{"formula": "hydroxylated monoclinic HfO₂(1̄11) surface (2.3 terminal OH/nm², 2.3 bridging OH/nm²)", "case": "surface Hf atom (bonded to 6 O, and to I of the adsorbate; 1.9 Å below the adsorbate-free surface's top heavy atom; one of 2 alike) beside the adsorbed product of the step O-H* + HfI4 → O-HfI3* + HI, adsorbed at an areal density of 0.76/nm²", "xc": "PBEsol ΔSCF on r²SCAN+rVV10 geometries", "remark": "its lab check passed, but had no case like this; the product may have lower forms; less sure for a transition metal in a compound", "Hf 4f7/2 binding energy shift relative to the substrate peak [eV]": 0.01}
{"formula": "the reaction MoO(C2H4)Cl3* → MoOCl3* + C2H4* on Mo(110)", "xc": "r²SCAN+rVV10//rev-vdW-DF2", "remark": "this method puts whole depositions too far uphill", "energy change of the surface reaction, each species adsorbed on its own [eV]": -0.97}
{"formula": "elementary step BHOH* + * → BOH* + H* on W(110)", "xc": "harmonic transition-state theory on r²SCAN+rVV10//rev-vdW-DF2", "remark": "the same calculation in rev-vdW-DF2 missed its lab check on barriers", "log10(kf/s⁻¹) at 200 °C": 12.4, "log10(kf/s⁻¹) at 300 °C": 12.5, "log10(kf/s⁻¹) at 400 °C": 12.7, "log10 of the reverse rate constant in s⁻¹ at 300 °C, per site at unit coverages": 9.4}
{"formula": "zincblende Ge₀.₅Si₀.₅", "case": "substitutional Br on the Ge site (Br(Ge))", "xc": "DD-RSH-CAM", "remark": "a lower state may be missing; a charge may not be stable", "emission linewidth at 300 K for hole capture by the 0 charge state [eV]": 0.25}
{"formula": "cubic Ir", "sg": "No. 225", "case": "isolated 0.44 nm thick (111) slab, 2-monolayer film, J ∥ [12̄1], 300 K", "xc": "r²SCAN", "remark": "not checked against measurements", "ballistic Landauer conductance per unit width at μ − EF = -0.2 eV [G₀/nm]": 12.4, "ballistic Landauer conductance per unit width at μ − EF = -0.1 eV [G₀/nm]": 11.9, "ballistic Landauer conductance per unit width at μ − EF = +0.1 eV [G₀/nm]": 12.2, "ballistic Landauer conductance per unit width at μ − EF = +0.2 eV [G₀/nm]": 11.3}
{"formula": "aqueous cleavage of the Ge-H bond of GeH(GeH3)2-H (a cluster model of germanium) by water (helped by NH3)", "case": "1 M etchant, +3 explicit H2O, direct reaction, no adduct formed", "xc": "r²SCAN-D4/SMD//B3LYP-D4", "remark": "this method missed its lab check; ωB97M-V's barriers for Ge and SiGe are far above those from measured etch rates", "Δ‡G at 25 °C (greatest increase from the reactants or any preceding local minimum) [kJ/mol]": 128.1, "log10 of the reaction rate per bond in 1/s from the Eyring equation at 25 °C with 1 M etchant": -9.6}
{"formula": "orthorhombic AsCV₃", "sg": "No. 63", "case": "after r2SCAN structural relaxation, unit cell with a < c < b", "xc": "LAK + Boltzmann transport with a constant mean free path", "remark": "the same calculation in r2SCAN missed its lab check", "apparent carrier concentration from the magnitude of the mean Hall coefficient at 295 K [×10²² cm⁻³]": 3.93, "Hall mobility at 295 K normalized to a 1 nm mean free path [cm²/(V s)]": 1.26}
{"formula": "L12 Tl₃Y", "xc": "PBEsol + Boltzmann transport with electron-phonon scattering", "remark": "the same calculation in r2SCAN missed its lab check", "phonon-limited electrical resistivity at 295 K [μΩ-cm]": 15.7, "EMFP at 295 K (ρλ product / phonon-limited resistivity) [nm]": 7.35}
{"formula": "gas-phase protolysis Ni(acac)2 + CH3OH → Ni(CH3O)(acac) + Hacac", "case": "Hacac: acetylacetone (enol), acac: acetylacetonate", "xc": "PW6B95-D3(BJ)//ωB97X-D3(BJ)", "remark": "the same calculation in ωB97M-V missed its lab check on transition metals' reaction enthalpies; a ground state's spin is unsure", "heat of reaction ΔH at 298 K [kJ/mol]": 101.6}
{"formula": "ligand-exchange channel of the gas-phase RhCl(CO)₂ + SiH₃N(CH₃)₂ reaction leading to Rh(N(CH₃)₂)(CO)₂ + SiH₃Cl", "xc": "PW6B95-D3(BJ)//ωB97X-D3(BJ)", "remark": "not checked against measurements", "heat of reaction ΔH at 298 K [kJ/mol]": 25.3}
{"formula": "hydroxylated wurtzite ZnO(0001), with 5.6 bridging OH per nm²", "case": "reaction O-H* + O-Sn(NMe2)3* → (O)2Sn(NMe2)2* + HNMe2 (later ligand exchange; following O-H* + Sn(NMe2)4 → O-Sn(NMe2)3* + HNMe2; the grafted Sn is bonded to one O and one OH of the surface), 1.08 nm² cell", "xc": "r²SCAN+rVV10", "remark": "not checked against measurements; the polar slab has an unscreened field", "reaction energy to the separated products [eV]": 0.67, "reaction energy with products still adsorbed [eV]": -0.27, "E_des of the gaseous product [eV]": 0.94}
{"formula": "reaction C₂F₅Br(g) + e⁻ → CF₂BrCF₂⁺(g) + F⁻(g) + e⁻", "case": "parent molecule: bromopentafluoroethane", "xc": "ωB97M-V//ωB97X-D3(BJ)", "remark": "not checked against measurements", "thermodynamic energy threshold E_thr at 0 K [eV]": 10.65}
{"formula": "low-density amorphous structure of InGaZnO₄ at 5.24 grams per cubic centimetre", "case": "O atom (bonded to 2 In and 2 Zn; 3.75 Å from the defect) at interstitial H (charge +1; as a hydroxyl; nearest metals In at 2.8 Å, Zn at 2.9 Å, In at 3.0 Å, Zn at 3.0 Å and In at 3.1 Å)", "xc": "LAK on r²SCAN geometries", "remark": "such values missed their lab check; a learned potential made the glass; includes a lasting rearrangement of the glass", "¹⁷O quadrupolar coupling constant C_Q [MHz]": 2.80}
{"formula": "the gas-phase dissociation ZnMe(SMe)⁻ → ZnMe⁻ + SMe", "xc": "ωB97M-V//ωB97X-D3(BJ)", "remark": "not checked against measurements; the ion is at best metastable", "dissociation energy D_0 [eV]": 2.56}
{"formula": "the reaction star-C4* → CCC* + C* on Al-terminated RuAl(100)", "case": "star-C4: three bare carbon atoms around a fourth", "xc": "harmonic transition-state theory on RPBE//rev-vdW-DF2", "log10(kf/s⁻¹) at 200 °C": 11.6, "log10(kf/s⁻¹) at 300 °C": 11.9, "log10(kf/s⁻¹) at 400 °C": 12.1, "log10 of the reverse rate constant in s⁻¹ at 300 °C, per site at unit coverages": -4.7}
{"formula": "gaseous RuF3", "case": "name: ruthenium trifluoride", "xc": "r²SCAN-D4//ωB97X-D3(BJ)", "electronic energy difference E(doublet) − E(quartet) [eV]": 0.55}